Computed values

| crystal | symmetry | system | functional | remark | result |
|---|---|---|---|---|---|
| PdPtSe$_{3}$S | #4 | +3% uniaxial deformation along [010] | rev-vdW-DF2 | - | cell length a 5.807 Å; unit-cell edge length b 5.848 Å; lattice parameter c 7.699 Å; volumetric mass density 7.248 g cm⁻³; mean nearest-neighbour distance 2.384 Å; minimum first-shell distance around Pd 2.440 Å |
| CrRu3Si4 | R3 | - | PET-OMat-S (machine-learned potential) | - | K$_{0}$ 192 GPa |
| TaTiN | #65 | - | PBE | - | volume 13.0 A^3/atom |
| Cd$_{2}$SeTe | #160 | - | PBEsol | without LO-TO splitting | highest-frequency Γ mode without LO–TO splitting 176 cm-1 |